compound	symmetry	method	result
SeICl	P1, #1	r2SCAN+rVV10 shifted to the HSE06 gap	refractive index at 589 nm at 36° to the c axis 2.27; 589 nm refractive index along an indicatrix axis inclined at 34° to a 2.76; index of refraction at 28° to the b-axis for a wavelength of 589 nm 3.13
Ba2AgInTe5	Cmc21	r2SCAN+rVV10	E_above_hull 81 meV atom⁻¹; E_coh 3.57 eV per atom; ρ 5.64 g cm⁻³; SOC-corrected formation energy -1.031 eV per atom
Y5Ni2Al	I4/mcm	DFT-r2SCAN	mean Bader basin volume V_Bader of Y 19.5 Å³; mean Bader basin volume V_Bader of Ni 27.2 Å³; mean Bader basin volume V_Bader of Al 40.6 Å³
CoIr2Pd	R-3m, #166	DFT-r2SCAN	nearest-neighbour Co–Ir distance 2.57 Å; closest Pd–Pd contact distance 2.69 Å
WFe2Ni9	P4/mmm, #123	DFT-r2SCAN	bandgap calculated with spin–orbit coupling (SOC) 0.00 eV
Zr3Ag2In4	C2/m, #12	DFT-r2SCAN	average volume per atom 21 Å^3/atom
Au8Sn2Bi	C2/m, #12	DFT-r2SCAN	mean Bader basin volume V_Bader of Au 21.0 Å³; mean Bader basin volume V_Bader of Sn 18.6 Å³; mean Bader basin volume V_Bader of Bi 24.1 Å³
K2LiSrBr5	Cmc21	r2SCAN+rVV10	E_above_hull 20 meV atom⁻¹; E_coh 3.49 eV per atom; ρ 3.37 g cm⁻³
Sr2Mn(BO3)2	R-3m, #166	r2SCAN+U shifted to the HSE06 gap	direct absorption edge (α = 1 μm⁻¹) 5.59 eV; calculated optical absorption onset relative to E_g 1.26 eV; direct absorption edge (α = 10 μm⁻¹) 6.39 eV; absorption coefficient at 589 nm from direct transitions 0.00 per μm; ideal solar cell efficiency for a 0.5 μm thick absorber with direct absorption only 0.0 %
CaRhPd2In4	R-3m, #166	DFT-r2SCAN	Fermi-level DOS projected onto Ca 3d orbitals (per eV per Ca atom) 0.32; Fermi-level DOS projected onto Rh 4d orbitals (per eV per Rh atom) 0.67; Fermi-level DOS projected onto Pd 4d orbitals (per eV per Pd atom) 0.23; Fermi-level DOS projected onto In 5s orbitals (per eV per In atom) 0.065; Fermi-level DOS projected onto In 5p orbitals (per eV per In atom) 0.35
potassium lead chloride	P21/c, #14	r2SCAN+rVV10	Cl 3p-band center vs. VBM (occupied states) -1.75 eV
Hf2InP	R3m, #160	DFT-r2SCAN	principal EFG component V_zz at the In site -21.7 ×10²¹ V/m²; In quadrupolar asymmetry parameter η_Q 0.00; In quadrupolar coupling constant C_Q (absolute value) 404 MHz; frequency of the uppermost In NQR line 67.4 MHz; principal EFG component V_zz at the P site 0.86 ×10²¹ V/m²; P quadrupolar asymmetry parameter η_Q 0.00
LaAg2Zn	C2/c, #15	DFT-r2SCAN	nearest-neighbour Ag–Zn distance 2.66 Å; nearest-neighbour La–Zn distance 3.17 Å
CsRb2HgF6	P21/c, #14	DFT-r2SCAN	energy separation to the next valence band of the same spin 0.00 eV
K2ZnP4O12	Cc, #9	DFT-r2SCAN	b-axis electron effective mass 0.52 mₑ; effective electron mass at 16° to the [10−1] direction 0.53 mₑ; effective electron mass at 5° to the [101] direction 0.55 mₑ
BiScS2	P2/c, #13	r2SCAN+rVV10	Bi 6s electron count per atom (filled states) 1.9; band center ε_6s − E_F of occupied Bi states -10.90 eV; Bi 6p electron count per atom (filled states) 2.7; band center ε_6p − E_F of occupied Bi states -2.94 eV; Sc 3d electron count per atom (filled states) 1.6; S 3p electron count per atom (filled states) 4.8